{"formula": "gaseous InCl2(OSiMe3)", "case": "name: dichloro(trimethylsiloxo)indium", "xc": "ωB97X-D3(BJ)", "minimum In–Cl distance between central atom and ligand [Å]": 2.286, "max. central atom-ligand distance d(In-Cl) [Å]": 2.297, "internuclear separation R(In–O) [Å]": 1.940, "Cl–In–Cl angle [°]": 119, "smallest ∠(Cl–In–O) [°]": 120, "widest angle at indium between In–Cl and In–O bonds [°]": 121}
{"formula": "amorphous indium-gallium oxide (1:1 In:Ga)", "case": "In atom (neighbours O at 2.10, 2.12, 2.23, 2.23, 2.24, 2.40 and 2.60 Å; nearest metal Ga at 3.00 Å; 4.77 Å from the defect) at an O vacancy (charge +1; the missing O was bonded to 3 In and 1 Ga; nearest metals Ga at 2.1 Å, In at 2.1 Å, In at 2.3 Å, In at 2.5 Å and Ga at 3.3 Å)", "xc": "r²SCAN", "remark": "not checked against measurements; a learned potential made the glass; this method's Ga and In couplings were 30 to 70% too small in two measured radicals; the isotropic part lacks core polarization; this form is never the stable one in HSE06", "¹¹⁵In isotropic hyperfine coupling constant [MHz]": 131, "¹¹⁵In HFCC (smallest-magnitude principal component) [MHz]": 129, "principal hyperfine parameter A_ii of ¹¹⁵In (second largest in magnitude) [MHz]": 129, "principal value of A(¹¹⁵In) with the largest magnitude [MHz]": 136}
{"formula": "the gas-phase reaction RhH(PF3)4 → Rh(PF3)4 + H", "xc": "a collision-limit estimate on ωB97M(2)//PBE0-D3(BJ) with Lindemann falloff", "remark": "not checked against measurements", "lg(k_upper / s⁻¹) at 300 °C, 100 Pa of N2": -11.9}
{"formula": "amorphous In-Ga-Zn-O (In:Ga:Zn = 10:1:1)", "case": "O atom (neighbours Zn at 1.96 Å (which has 5 O), In at 2.11 Å (6 O), In at 2.13 Å (3 O); 3.06 Å from the defect) at an O vacancy holding one H (charge -1; as H on metal; the missing O was bonded to 3 In and 1 Zn; nearest metals In at 1.7 Å, In at 2.0 Å, In at 2.3 Å, In at 3.5 Å and In at 3.9 Å)", "xc": "HSE06 on r2SCAN geometries", "remark": "such values missed their lab check; a learned potential made the glass; it may ionize in a larger cell; metals trap two of the electrons, and in HSE06 such forms are almost never as stable as charge +1", "electric quadrupole coupling constant C_Q of the O-17 nucleus [MHz]": 4.76, "η_Q": 0.79}
{"formula": "diamond (carbon)", "case": "substitutional Ir impurity (Ir_C), charge +1, no free-carrier scattering, 1e20 defects/cm³", "xc": "HSE06 (partly with r2SCAN force constants) + T-matrix and Boltzmann transport", "remark": "the same calculation in r2SCAN missed its lab check on dopants that give free carriers; from a small supercell, whose images affect the defect strongly", "phonon thermal conductivity at 300 K with the defect's mass mismatch but unchanged force constants [W/m·K]": 521, "lattice thermal conductivity κ_L at 300 K including only the force-constant perturbation of the defect [W/m·K]": 1150}
{"formula": "the aqueous cleavage of the B-O bond of B(OH)2-OSi(OH)3 (a cluster model of borosilicate glass) by OH⁻ with N(CH3)4⁺", "case": "3 further explicit waters, etchant at 1 mol/L, its parts already together, associative path", "xc": "ωB97M-V/C-PCM//B3LYP-D4", "remark": "this method missed its lab check", "Gibbs free energy of activation ΔG‡ at 25 °C for the greatest climb from the reactants or any previously reached minimum [kJ mol⁻¹]": 45.0, "log10 of the pseudo-first-order Eyring rate constant per bond in s⁻¹ at 25 °C and 1 mol/L preassociated etchant": 4.9}
{"formula": "La-doped orthorhombic Pbcn HfO2 with 12.5% of cation sites doped and charge-compensating O vacancies on 3.12% of O sites", "case": "stress-free, one quasi-random Hf28La4O62 cell", "xc": "HSE06 on r2SCAN+rVV10 geometries", "remark": "not checked against measurements", "calculated E_g (counting any defect levels) [eV]": 5.1}
{"formula": "reaction CCHCHCHC* → CHCHCHC* + C* on Al-terminated θ-CuAl2(001)", "xc": "harmonic transition-state theory on RPBE//rev-vdW-DF2", "log10 of the forward rate constant in s⁻¹ at 200 °C": -1.6, "log10 of the forward rate constant in s⁻¹ at 300 °C": 0.9, "log10 of the forward rate constant in s⁻¹ at 400 °C": 2.7, "log₁₀(k_−1/s⁻¹), reverse step, per site with θ = 1 for each reacting adsorbate, T = 300 °C": 7.8}
{"formula": "SrSnO3 with the perovskite structure", "case": "(110) film at 0% biaxial strain, space group P-1, pseudocubic axes a ≤ b", "xc": "GGA-PBEsol", "remark": "the same calculation in r2SCAN+rVV10 missed its lab check; functionals give different space groups; r2SCAN+rVV10 missed a lab check of how strain shifts anatase's soft mode", "soft-mode wavenumber along a [cm^-1]": 119, "soft-mode wavenumber along b [cm^-1]": 151, "c-axis soft-mode frequency [cm^-1]": 151, "ratio of the soft-mode dielectric strength to the ionic permittivity along a": 0.13, "fractional soft-mode contribution to ε_ion along b": 0.11, "Δε_soft/ε_ion along c": 0.13}
{"formula": "hydroxylated α-cristobalite SiO2(101) with 4.9 single silanols per nm²", "case": "etch step (*O)3Si(OH) + HF(g) → (*O)2SiF(OH) + *OH (HF breaking the Si-O back bond), 1.63 nm² cell", "xc": "transition-state theory on ωB97M-V//r2SCAN+rVV10 with a CCSD(T) cluster correction", "remark": "r2SCAN+rVV10 missed its lab check on barriers; a higher saddle may lie on the way", "log10 of the rate per vacant site in s⁻¹ for barrier crossing from the gas phase, 1 Torr and 25 °C": -12.9, "log10 of the rate per vacant site in s⁻¹ for barrier crossing from the gas phase, 1 Torr and 250 °C": -6.4, "log10 of the rate per vacant site in s⁻¹ for barrier crossing from the gas phase, 1 Torr and 600 °C": -3.0, "log10 of the surface reaction rate constant in s⁻¹ at 25 °C, from the adsorbed state": -12.1, "log10 of the surface reaction rate constant in s⁻¹ at 250 °C, from the adsorbed state": -1.6, "log10 of the surface reaction rate constant in s⁻¹ at 600 °C, from the adsorbed state": 4.1}
{"formula": "gaseous Ru(acac)(CO)⁺", "case": "singlet, cation of: (acetylacetonato)(carbonyl)ruthenium", "xc": "ωB97X-D3(BJ)", "vibrational zero-point energy [eV]": 3.350}
{"formula": "zb-Ga0.75Sc0.25N:La with La on 16.7% of cation sites", "case": "stress-free, one quasi-random Ga28Sc12La8N48 cell", "xc": "r2SCAN+rVV10", "average AIM (Bader) charge of Ga [e]": 1.59, "average AIM (Bader) charge of Sc [e]": 1.86, "average AIM (Bader) charge of La [e]": 1.81, "average AIM (Bader) charge of N [e]": -1.70}
{"formula": "monoclinic gallia", "case": "Cu dopant on a Ga site (Cu_Ga), charge 0, spin 1, on the Ga site with 6 O at a mean 2.00 Å, about Cs symmetry", "xc": "PBEsol on HSE06 geometries", "total copper spin population [electrons]": 0.94, "total gallium spin population [electrons]": 0.03, "total oxygen spin population [electrons]": 1.03}
{"formula": "surface reaction NH* + O* → OH* + N* on the Al/Sc-terminated Al3Sc(111) surface", "xc": "rev-vdW-DF2", "stretched N-H bond length in the TS geometry (bond breaking) [Å]": 1.39, "H-O bond length in the transition state (forming bond) [Å]": 1.19, "modulus of the imaginary harmonic frequency of the transition structure on a rigid slab [cm^-1]": 1159, "q_Bader(ads) at the TS [e]": -2.98, "ΔZPE‡ (forward) [eV]": -0.12}
{"formula": "wurtzite GaN with Be on 6.25% of the cation sites and compensating vacancies on 2.08% of the N sites", "case": "stress-free, one quasi-random Ga45Be3N47 cell, single domain", "xc": "LDA", "remark": "not checked against measurements", "piezoelectric stress coefficient e33 [C/m²]": 0.82, "piezoelectric stress coefficient e31 [C/m²]": -0.43, "piezoelectric stress coefficient e15 [C/m²]": -0.30, "piezoelectric modulus e31,f of a laterally clamped film [C/m²]": -0.63}
{"formula": "4H-carborundum", "case": "Be dopant on a C site (Be_C), in its lowest form at each charge", "xc": "HSE", "remark": "the same atoms are lower as another defect; not checked against measurements", "Ω_rel for q = -2 with E_F at the valence-band maximum [Å3]": 10.8, "relaxation volume for q = -2, E_F at the CBM [Å3]": 10.1, "dΔE_f/dε for (001) in-plane biaxial strain (positive in tension), q = -2, ε_F = 0 at the VBM [meV/%]": -220, "rate of change of formation energy with axial tensile strain, stress applied along [100] only, charge -2, electron chemical potential at the valence band maximum [meV/%]": -87}